Simulation summary

An In atom (neighbours O at 2.12, 2.13, 2.15, 2.16 and 2.22 Å; nearest metal Ga at 3.15 Å; 4.81 Å from the defect) at an O vacancy (charge +1; the missing O was bonded to 2 Ga; nearest metals Ga at 1.7 Å, Ga at 1.9 Å, Ga at 2.6 Å, In at 3.3 Å and In at 3.6 Å) in amorphous In-Ga oxide (In:Ga = 1:2) was studied in HSE06 on r²SCAN geometries (remark: a learned potential made the glass; this form is never the stable one in HSE06), where its s-channel spin population in the atom's projector augmented-wave sphere equals 0.004 electrons, its α minus β p-electron population in the atom's PAW sphere equals 0.004 electrons and its on-site d spin population (PAW sphere) equals 0.002 electrons.
Within r²SCAN+rVV10, 5-atom In cluster on H-covered Si(100)-(2×1), each dimer atom bearing one H (most favorable adsorption geometry found, cluster unreacted with the surface) (remark: this method missed its lab check; a larger cell may hold a lower, longer shape; rests on an intact structure that is metastable against reacting with the surface) is found to have a cluster binding energy per atom vs. separated adatoms on the surface (positive = bound) of 0.54 eV, a dissociation energy for loss of one atom as an isolated adatom of 0.69 eV, a cohesive energy per atom of the adsorbed cluster, including its bonding to the surface, vs. free atoms (positive = bound) of 1.63 eV and a binding energy relative to separate adsorbed clusters of 3 and 2 atoms (positive if bound) of 0.89 eV.
N2O adsorbed on a free sheet of graphene (coverage 0.77 per nm², intact) was studied in r²SCAN+rVV10, where its adsorption energy, defined as E(adsorbate/surface) − E(surface) − E(free adsorbate) equals -0.19 eV.
wurtzite GaN ((0001) film at +2% biaxial strain) was studied in r²SCAN (remark: not checked against measurements), where its κ⊥ (static, perpendicular to c, fixed strain) equals 10.28 and its low-frequency dielectric constant for E ∥ c, clamped cell equals 10.85.
Within r²SCAN on r²SCAN+rVV10 geometries, the reaction Si-N + HBr → Si-Br + H-N of one molecule with one Si-N bond in non-crystalline SiCN hydrogenated to 39 at.% H (cell formula Si36N22C28H54) (at one 1.77 Å bond picked for a low transition state, with the attacked Si bonded to 1 H, 1 N and 2 C, and the leaving N to 1 H and 2 Si at angles of 114° and 121° to the bond) (remark: the same calculation in r2SCAN+rVV10 missed its lab check on reaction energies; the glass is a bond-switching model) is found to have an energy change on reaction, starting from the free gas and the gas-free glass (negative when favoured) of -1.37 eV.
Within CCSD(T)//ωB97X-D3(BJ), the vapor-phase elimination of atomic S from FeS2 to give FeS (remark: not checked against measurements; a ground state's spin is unsure) is found to have a bond cleavage energy at 0 K of 2.76 eV.
Within r²SCAN, an In atom (bonded to 6 O at 2.08 to 2.50 Å) in InGaZnO4 (amorphous, low density, 5.53 g/cm³) (pristine structure from quench run 6) (remark: such values missed their lab check, which had only other elements; a learned potential made the glass) is found to have a ¹¹⁵In nuclear quadrupole coupling constant (C_Q) of 135 MHz and an EFG tensor asymmetry of 0.78.
the gas-phase dissociation GaBr3(NCMe)⁻ (in loosely held pieces) → GaBr2(NCMe)⁻ (as loosely held pieces) + Br (NCMe: acetonitrile) was studied in ωB97M-V//ωB97X-D3(BJ) (remark: not checked against measurements), where its dissociation energy D_0 equals 2.24 eV.
rock-salt LaTe (space group Fm-3m, cubic) (r2SCAN-relaxed structure) was studied in r²SCAN (remark: without dispersion, so weakly bound layers or chains may lie too far apart), where its product of bulk resistivity and electron mean free path, ρ₀λ, for constant mean free path equals 14.1 ×10⁻¹⁶ Ω m².
Within r²SCAN, Li at an interstitial site in α-quartz SiO2 (spin state with total moment 0 μB for defect charge +1 and 1 μB for defect charge 0) (remark: one charge is never the lowest (negative U); this method missed its lab check) is found to have a (+1/0) thermodynamic transition level above the valence band edge of 6.48 eV and a (+1/0) thermodynamic transition level below the conduction band edge of 0.13 eV.
La on C's site in 3C-SiC (space group F-43m) (charge +3, La relaxed off the site) was studied in r²SCAN, where its interatomic distance from La to each of its 2 nearest Si among the neighbours of La and of its original site equals 2.50 Å, its longitudinal force constant between La and each of the 2 nearest Si atoms neighboring it or its starting site equals 13.5 eV/Å², its interatomic distance from La to each of its 4 nearest C among the neighbours of La and of its original site equals 2.60 Å, its longitudinal force constant between La and each of the 4 nearest C atoms neighboring it or its starting site equals 3.7 eV/Å², its d(La–Si) for the 3rd–4th closest Si atoms among the neighbours of La and of its original site equals 2.81 Å and its La–Si bond-stretching force constant (3rd to 4th closest Si atoms among the neighbours of La and of its original site) equals 7.3 eV/Å².
CCO adsorbed on Mo(111) was studied in rev-vdW-DF2 (remark: this method missed its lab check), where its E_f [CH4(g)/H2O(g)/H2(g) reference] equals 1.29 eV.
gaseous InH3(NMe3) (name: trihydrido(trimethylamine)indium) was studied in ωB97X-D3(BJ), where its Hirshfeld partial charge on indium equals 0.27 e, its Hirshfeld charge per terminal H on the central In atom equals -0.18 e and its Hirshfeld charge on the trimethylamine ligand equals 0.26 e.
Within rev-vdW-DF2, a single copper solute atom on a substitutional site 4.4 Å below the (111) surface of iridium is found to have a height of Cu relative to the top atomic plane of the clean surface of -4.41 Å, a Cu displacement from the ideal lattice site of 0.02 Å, a d_min(Cu–Ir) of 2.72 Å, a net charge on copper (Bader partitioning) of 0.33 e and a Δr_max (host atoms) of 0.02 Å.
an isolated neutral He–Sr atom pair (lowest-lying state found, unrestricted orbitals) was studied in scalar-relativistic r²SCAN, where its excess of α over β electrons at an interatomic distance of 0.3 Å equals 2, its excess of α over β electrons at an interatomic distance of 0.35 Å equals 2, its excess of α over β electrons at an interatomic distance of 0.4 Å equals 2, its excess of α over β electrons at an interatomic distance of 0.45 Å equals 2, its excess of α over β electrons at an interatomic distance of 0.5 Å equals 2 and its excess of α over β electrons at an interatomic distance of 0.6 Å equals 0.00.
Within B2GP-PLYP-D3(BJ)//ωB97X-D3(BJ), the gas-phase dissociation Nb(SH)2 → Nb(SH) + SH (remark: not checked against measurements) is found to have a bond cleavage energy at 0 K of 3.78 eV.
interstitial C near the interface of SiO2 on the polar faces of 4H-SiC (2.4 Å into the 4H-SiC from interface 2, the C face, (000-1), of 4H-SiC against SiO2, bonded to 2 C at charge +2, bonded to 2 C + 2 Si at charge -2) was studied in HSE (remark: one site in one model; this method missed its lab check), where its Et − Ev (+2/+1), 4H-SiC equals 1.12 eV, its +2/+1 transition level below the CBM of 4H-SiC equals 2.01 eV, its thermodynamic charge-state transition energy (+2/+1) measured from the valence band top of amorphous SiO2 equals 3.51 eV, its (+2/+1) charge transition level below the CBM of amorphous SiO2 equals 3.97 eV, its Et − Ev (+1/0), 4H-SiC equals 1.35 eV and its +1/0 transition level below the CBM of 4H-SiC equals 1.79 eV.
gaseous TiCl3⁻ (triplet, anion of: titanium trichloride) was studied in ωB97X-D3(BJ), where its minimum Ti–Cl distance between central atom and ligand equals 2.330 Å, its longest center-to-ligand Ti–Cl distance equals 2.350 Å, its narrowest Cl–Ti–Cl angle equals 112 ° and its maximum bond angle θ(Cl-Ti-Cl) equals 124 °.
Within PBE0-D3(BJ)//ωB97X-D3(BJ), the gas-phase dissociation Al(EtCp)Me2 → AlMe2 + EtCp (remark: not checked against measurements) is found to have a bond cleavage energy at 0 K of 3.27 eV.
the gas-phase reaction Sb(NEt2)3 → Sb(NHEt)(NEt2)2 + C2H4 was studied in PBE0-D3(BJ) (remark: not checked against measurements), where its heat of reaction at 298 K (ΔH, negative if exothermic) equals 89.3 kJ mol⁻¹ and its ΔS of reaction at T = 298 K and p = 1 bar equals 172 J/(mol K).
the gas-phase dissociative ionization e⁻ + Hmmp → CH3OCH2C(CH3)OH + CH3⁺ + 2 e⁻ (parent molecule: 1-methoxy-2-methyl-2-propanol) was studied in r²SCAN-D4//ωB97X-D3(BJ), where its thermochemical threshold Eth(0 K) equals 13.35 eV.
pseudomorphic Ni on graphene (1 monolayer) was studied in r²SCAN+rVV10, where its surface work function equals 4.63 eV, its shortest distance between the first layer and substrate C atoms equals 3.25 Å, its mean Bader charge per first-layer atom equals 0.01 e, its abs(ms) per atom in the topmost layer, Hirshfeld partitioning equals 0.94 Bohr magnetons and its d-band center of the top layer relative to the Fermi level equals -1.83 eV.
Within transition-state theory on rev-vdW-DF2//r²SCAN+rVV10, the reaction [C6H6N]* + HfCp2Cl2 → Cl* + [C6H6N]Hf(C5H5)2Cl (HfCp2Cl2 = dichlorobis(cyclopentadienyl)hafnium) at a full inhibitor layer of aniline (bound by aniline + OH* → C6H6N* + H2O; 4.2 per nm²), less one molecule per cell, on a-HfO2 with a surface OH coverage of 6.7 per nm² (surface cell area 1.19 nm², p = 10 Pa) (remark: not checked against measurements; from a constrained structure, not a true saddle; one patch of a glass that a learned potential made; with estimated vibrations) is found to have a log10(r_net / s⁻¹) per site at 150 °C, competing reactions neglected of -16.9, a log10(r_net / s⁻¹) per site at 250 °C, competing reactions neglected of -13.8 and a log10(r_net / s⁻¹) per site at 350 °C, competing reactions neglected of -11.6.
orthorhombic ZrTi2O (space group Cmmm, orthorhombic) (c < a < b setting) was studied in r²SCAN + Boltzmann transport with electron-phonon scattering (remark: this method missed its lab check on Hall coefficients for a constant mean free path), where its ordinary RH at 295 K (H ∥ a, low-field limit, negative if electron-like) equals -0.941 ×10⁻¹⁰ m³/C, its ordinary Hall coefficient R0 at 295 K in a weak field parallel to b (negative for electron-like carriers) equals 1.76 ×10⁻¹⁰ m³/C, its low-field ordinary Hall coeff. (295 K, B ∥ c, n-type negative) equals -3.09 ×10⁻¹⁰ m³/C, its orientation-averaged normal Hall coefficient at 295 K (low field, negative for n-type conduction) equals -0.755 ×10⁻¹⁰ m³/C and its phonon-limited Hall mobility at 295 K from direction-averaged transport coefficients equals 2.6 cm²/(V s).
Within ωB97M-V//ωB97X-D3(BJ), the HfF3⁻ + NH3⁺ ion-pair channel of gas-phase HfF3(NH3) under electron impact (remark: not checked against measurements) is found to have a thermochemical threshold Eth(0 K) of 9.77 eV.
Within rev-vdW-DF2, Zn in place of one Sc atom 0.2 Å below the Al/Sc-terminated Al3Sc(111) surface is found to have a height of Zn relative to the top atomic plane of the clean surface of 0.36 Å, a Zn displacement from the ideal lattice site of 0.60 Å, a d_min(Zn–Al) of 2.89 Å, a net charge on zinc (Bader partitioning) of -0.23 e and a Δr_max (host atoms) of 0.10 Å.
Within B2GP-PLYP-D3(BJ)//ωB97X-D3(BJ), the electron-induced heterolytic cleavage TeBr(NH2) → Te(NH2)⁺ + Br⁻ in the gas phase (remark: not checked against measurements; a ground state's spin is unsure) is found to have a thermochemical threshold Eth(0 K) of 7.10 eV.
An In atom (bonded to 6 O; 3.26 Å from the defect) at interstitial H (charge -1; as a hydroxyl; nearest metals In at 2.5 Å, Ga at 2.5 Å, In at 2.6 Å, In at 2.6 Å and In at 2.9 Å) in amorphous In-Ga-O with In:Ga = 2:1 was studied in r²SCAN (remark: such values missed their lab check, which had only other elements; a learned potential made the glass; it may ionize in a larger cell; metals trap two of the electrons, and in HSE06 such forms are almost never as stable as charge +1; includes a lasting rearrangement of the glass), where its ¹¹⁵In nuclear quadrupole coupling constant (C_Q) equals 253 MHz and its EFG tensor asymmetry equals 0.38.
Within RPBE//rev-vdW-DF2, bond scission in CH3* yielding CH2* + H* on Si-terminated HfSi(210) (axes chosen so that b < c < a) is found to have an energy barrier for the surface reaction from the adsorbed initial state of 0.89 eV.
the Si⁺ + NCO⁻ ion-pair channel in electron collisions with gas-phase Si(NCO) was studied in PBE0-D3(BJ)//ωB97X-D3(BJ) (remark: not checked against measurements), where its thermochemical threshold Eth(0 K) equals 9.48 eV.
Within ωB97M-V//ωB97X-D3(BJ), gaseous TiH4 (name: titanium tetrahydride) is found to have a titanium 3d content of the orbital containing the added electron in the relaxed negative ion of 95 %, an excess-electron MO fraction outside the free atoms' occupied AO shells (optimized anion) of 5 % and a root-mean-square orbital radius r_rms of the excess electron (relaxed anion) of 1.0 Å.
initially bare Ni(110), after adsorbing 1.5 H per nm² (0.68 nm² cell) was studied in rev-vdW-DF2//r²SCAN+rVV10 (remark: its electronic state is in doubt; r2SCAN+rVV10 missed its lab check on level shifts), where its electron work function equals 4.79 eV and its work function change upon surface modification equals 0.01 eV.